V8W (I4/mmm), (101) surface, 5.7 Å film | PBEsol | specific surface energy: 3.04 J m⁻²
cubic AlCoFe2 (#216), (110) slab, 9.9 Å thin film | PET-OMat-S (machine-learned potential) | specific surface energy: 2.24 J m⁻²
Mg2GeO4 (Fddd), (001) surface, 5.4 Å film | HISS (remark: doubtful: it includes the strain energy of another functional's geometry) | specific surface energy: 1.07 J m⁻²
monoclinic Co5Cr (#12), (100) slab, 11.0 Å thin film | r²SCAN (remark: doubtful) | specific surface energy: 2.63 J m⁻²
rhombohedral Sn4CuPd2 (#166), (10-11) slab, 3.7 Å thin film | r²SCAN | specific surface energy: 0.70 J m⁻²
tetragonal ordered In0.8Ga0.2P (#82), (100) slab, 13.7 Å thin film | HSE06 | specific surface energy: 1.03 J m⁻²
Ir3Si (I4/mcm), (101) surface, 6.6 Å film | r²SCAN | specific surface energy: 2.41 J m⁻²
monoclinic CuPt5 (#12), (100) slab, 5.8 Å thin film | PBEsol | specific surface energy: 2.14 J m⁻²
tetragonal NiPd5 (#123), (101) slab, 5.3 Å thin film | MEAM (force field) | specific surface energy: 1.61 J m⁻²
monoclinic Sn2BaTe3 (#15), (001) slab, 8.7 Å thin film | PET-OMat-S (machine-learned potential) | specific surface energy: 0.19 J m⁻²
rhombohedral HCoO2 (#166), (10-10) slab, 8.2 Å thin film | BEEF-vdW (remark: doubtful: it includes the strain energy of another functional's geometry) | specific surface energy: 2.13 J m⁻²
Ti2NbRu3 (P4/mmm), (110) surface, 8.7 Å film | SevenNet-l3i5 (machine-learned potential) | specific surface energy: 1.77 J m⁻²
orthorhombic La3PSe2 (#71), (001) slab, 19.2 Å thin film | LDA (remark: doubtful: it includes the strain energy of another functional's geometry) | specific surface energy: 0.91 J m⁻²
orthorhombic Nb11Ta (#71), (001) slab, 14.8 Å thin film | r²SCAN | specific surface energy: 2.43 J m⁻²
tetragonal Zn2Ni3W (#123), (101) slab, 5.1 Å thin film | r2SCAN+SOC (remark: doubtful: it includes the strain energy of another functional's geometry) | specific surface energy: 2.34 J m⁻²
monoclinic SiGe2N4 (#11), (010) slab, 4.5 Å thin film | r²SCAN | specific surface energy: 2.61 J m⁻²
hexagonal ordered CaCuP0.5As0.5 (#187), (11-20) slab, 6.1 Å thin film | N12-SX (remark: doubtful: it includes the strain energy of another functional's geometry) | specific surface energy: 1.18 J m⁻²
orthorhombic SnSrS2 (#31), (100) slab, 6.2 Å thin film | WC (remark: doubtful: it includes the strain energy of another functional's geometry) | specific surface energy: 0.87 J m⁻²
MgSnSi2O6 (C2/c), (001) surface, 10.3 Å film | r²SCAN | specific surface energy: 0.77 J m⁻²
tetragonal Ti6C2N (#136), (001) slab, 9.2 Å thin film | PET-OMAD-S (machine-learned potential) | specific surface energy: 3.06 J m⁻²
Rb2NaP (P63/mmc), (10-10) surface, 18.2 Å film | PET-OMAD-S (machine-learned potential) | specific surface energy: 0.40 J m⁻²
rhombohedral V3PO7 (#160), (11-20) slab, 12.0 Å thin film | r2SCAN+D3(BJ)-ATM (remark: doubtful: it includes the strain energy of another functional's geometry) | specific surface energy: 1.71 J m⁻²
tetragonal In2AuBaGe (#107), (100) slab, 4.7 Å thin film | optB88-vdW (remark: doubtful: it includes the strain energy of another functional's geometry) | specific surface energy: 0.70 J m⁻²
Sr2ZnPBi (P21/m), (010) surface, 6.7 Å film | N12 | specific surface energy: 0.67 J m⁻²